DFT results

## amorphous InGaZnO4, In atom (neighbours O at 2.14, 2.14, 2.15, 2.17 and 2.25 Å; nearest metal In at 3.19 Å; 4.31 Å from the defect) at an O vacancy holding one H (charge 0; as H on metal; the missing O was bonded to 1 In, 1 Ga and 1 Zn; nearest metals Ga at 1.8 Å, In at 2.0 Å, Zn at 2.5 Å, Zn at 2.8 Å and Ga at 3.6 Å)
HSE06 on r2SCAN geometries results
remark: not checked against measurements; a learned potential made the glass; it may ionize in a larger cell; this method's Ga and In couplings were 30 to 70% too small in two measured radicals; the isotropic part lacks core polarization; this form is never the stable one in HSE06
isotropic ¹¹⁵In hyperfine coupling: 82.0 MHz
principal ¹¹⁵In hyperfine value (smallest in size): 81.0 MHz
principal ¹¹⁵In hyperfine value (middle in size): 81.0 MHz
principal ¹¹⁵In hyperfine value (largest in size): 85.0 MHz